{"formula": "interstitial carbon near the interface of nitridated SiO₂ on 4H-polytype SiC(112̄0)", "case": "0.9 Å into the amorphous SiO2 from interface 2, bonded to 1 N at charge +2, bonded to 1 H + 1 O + 2 Si at charge -2", "xc": "DFT-HSE06", "remark": "one site in one model", "net magnetic moment (spin only) in charge state 0 [μ_B]": 0.00, "nearest-neighbour distance of the C atom (C–O), q = 0 [Å]": 1.221, "Q(C) from IAO analysis, charge state 0 [e]": -0.18}